Calculated properties

| Formula | System | Method | Quadrupole coupling eQVzz/h of ²⁷Al [MHz] | Net spin on the atom (in its Voronoi cell) [electrons] |
|---|---|---|---|---|
| corundum (alumina) | Ta_{i} center, charge 0, spin 1/2, about C1 symmetry, nucleus: Al with 5 O at 1.79 to 2.05 Å, 2.31 Å from the atom with the most spin | PBEsol on HSE06 geometries | -14.4 | 0.011 |